{"formula": "SrLa₃Al₂Ir₂O₁₂(101̄1) surface", "sg": "R3̄, #148", "xc": "DFT-r2SCAN", "surface energy [J m-2]": 1.60}
{"formula": "TaW₂B₂(201) surface", "sg": "P4/mbm, #127", "xc": "DFT-r2SCAN", "surface energy [J m-2]": 2.70}